Simulation summary

## CaRh6P4 in P-6m2
r2SCAN results
ωp: 2.90 eV
√⟨v_F²⟩: 3.06 ×10⁵ m/s
ρ·λ: 18.8 ×10⁻¹⁶ Ω m²
plasma frequency along the direction where it is lowest: 2.87 eV
maximum Drude plasma frequency: 2.92 eV
ρ × λ (best axis): 18.7 ×10⁻¹⁶ Ω m²

## Sr2PdIn3 in Cm
r2SCAN results
ωp: 3.28 eV
√⟨v_F²⟩: 6.01 ×10⁵ m/s
ρ·λ: 30.9 ×10⁻¹⁶ Ω m²
plasma frequency along the direction where it is lowest: 2.25 eV
maximum Drude plasma frequency: 3.77 eV
ρ × λ (best axis): 21.5 ×10⁻¹⁶ Ω m²

## orthorhombic Mg₆ZnSn in Amm2, orthorhombic
r2SCAN results
ωp: 5.98 eV
√⟨v_F²⟩: 8.82 ×10⁵ m/s
ρ·λ: 12.9 ×10⁻¹⁶ Ω m²
plasma frequency along the direction where it is lowest: 5.87 eV
maximum Drude plasma frequency: 6.17 eV
ρ × λ (best axis): 12.5 ×10⁻¹⁶ Ω m²

## monoclinic Co₁₉Si₈B₄ in C2, monoclinic
r2SCAN results
ωp: 1.80 eV
√⟨v_F²⟩: 2.10 ×10⁵ m/s
ρ·λ: 36.8 ×10⁻¹⁶ Ω m²
plasma frequency along the direction where it is lowest: 1.32 eV
maximum Drude plasma frequency: 2.47 eV
ρ × λ (best axis): 23.2 ×10⁻¹⁶ Ω m²

## tetragonal La₅Cu₂Sb in I4/mcm, tetragonal
r2SCAN results
ωp: 2.17 eV
√⟨v_F²⟩: 2.37 ×10⁵ m/s
ρ·λ: 26.7 ×10⁻¹⁶ Ω m²
plasma frequency along the direction where it is lowest: 2.15 eV
maximum Drude plasma frequency: 2.22 eV
ρ × λ (best axis): 25.9 ×10⁻¹⁶ Ω m²

## tetragonal LaNiIrGa₂ in I-4m2, tetragonal
r2SCAN results
ωp: 4.28 eV
√⟨v_F²⟩: 4.35 ×10⁵ m/s
ρ·λ: 13.2 ×10⁻¹⁶ Ω m²
plasma frequency along the direction where it is lowest: 3.49 eV
maximum Drude plasma frequency: 5.54 eV
ρ × λ (best axis): 8.88 ×10⁻¹⁶ Ω m²

## orthorhombic Pd₅Al₂Ge in Pbam, orthorhombic
r2SCAN results
ωp: 4.38 eV
√⟨v_F²⟩: 5.39 ×10⁵ m/s
ρ·λ: 14.6 ×10⁻¹⁶ Ω m²
plasma frequency along the direction where it is lowest: 3.89 eV
maximum Drude plasma frequency: 5.08 eV
ρ × λ (best axis): 11.3 ×10⁻¹⁶ Ω m²

## rhombohedral La₄Y₃ScS₈ in R-3m, rhombohedral
r2SCAN results
ωp: 5.05 eV
√⟨v_F²⟩: 6.90 ×10⁵ m/s
ρ·λ: 14.0 ×10⁻¹⁶ Ω m²
plasma frequency along the direction where it is lowest: 4.97 eV
maximum Drude plasma frequency: 5.20 eV
ρ × λ (best axis): 13.1 ×10⁻¹⁶ Ω m²

## tetragonal LaPtCuSi₂ in I-4m2, tetragonal
r2SCAN results
ωp: 5.14 eV
√⟨v_F²⟩: 7.01 ×10⁵ m/s
ρ·λ: 13.3 ×10⁻¹⁶ Ω m²
plasma frequency along the direction where it is lowest: 4.67 eV
maximum Drude plasma frequency: 5.97 eV
ρ × λ (best axis): 9.93 ×10⁻¹⁶ Ω m²

## ZrRh2In2 in P-3m1
r2SCAN results
ωp: 4.79 eV
√⟨v_F²⟩: 5.18 ×10⁵ m/s
ρ·λ: 12.3 ×10⁻¹⁶ Ω m²
plasma frequency along the direction where it is lowest: 4.46 eV
maximum Drude plasma frequency: 5.38 eV
ρ × λ (best axis): 9.08 ×10⁻¹⁶ Ω m²

## YZr2Pb in Cmcm
r2SCAN results
ωp: 1.82 eV
√⟨v_F²⟩: 2.96 ×10⁵ m/s
ρ·λ: 47.9 ×10⁻¹⁶ Ω m²
plasma frequency along the direction where it is lowest: 0.85 eV
maximum Drude plasma frequency: 2.53 eV
ρ × λ (best axis): 26.5 ×10⁻¹⁶ Ω m²

## YScMg4 in Immm
r2SCAN results
ωp: 2.95 eV
√⟨v_F²⟩: 3.26 ×10⁵ m/s
ρ·λ: 21.1 ×10⁻¹⁶ Ω m²
plasma frequency along the direction where it is lowest: 2.57 eV
maximum Drude plasma frequency: 3.41 eV
ρ × λ (best axis): 16.8 ×10⁻¹⁶ Ω m²

## tetragonal Pt₉CuIn₂ in P4/mmm, tetragonal
r2SCAN results
ωp: 4.76 eV
√⟨v_F²⟩: 3.76 ×10⁵ m/s
ρ·λ: 9.11 ×10⁻¹⁶ Ω m²
plasma frequency along the direction where it is lowest: 4.14 eV
maximum Drude plasma frequency: 5.05 eV
ρ × λ (best axis): 8.08 ×10⁻¹⁶ Ω m²

## monoclinic Sr₂CaTaO₆ in P2₁/c, monoclinic
r2SCAN results
ωp: 0.58 eV
√⟨v_F²⟩: 0.73 ×10⁵ m/s
ρ·λ: 112 ×10⁻¹⁶ Ω m²
plasma frequency along the direction where it is lowest: 0.51 eV
maximum Drude plasma frequency: 0.64 eV
ρ × λ (best axis): 98.4 ×10⁻¹⁶ Ω m²

## tetragonal YbB₄ in P4/mbm, tetragonal
r2SCAN results
ωp: 1.60 eV
√⟨v_F²⟩: 1.58 ×10⁵ m/s
ρ·λ: 37.3 ×10⁻¹⁶ Ω m²
plasma frequency along the direction where it is lowest: 1.56 eV
maximum Drude plasma frequency: 1.62 eV
ρ × λ (best axis): 32.5 ×10⁻¹⁶ Ω m²

## ScCo4Sn4Ge2 in I-42m
r2SCAN results
ωp: 3.06 eV
√⟨v_F²⟩: 3.71 ×10⁵ m/s
ρ·λ: 20.4 ×10⁻¹⁶ Ω m²
plasma frequency along the direction where it is lowest: 2.67 eV
maximum Drude plasma frequency: 3.25 eV
ρ × λ (best axis): 18.5 ×10⁻¹⁶ Ω m²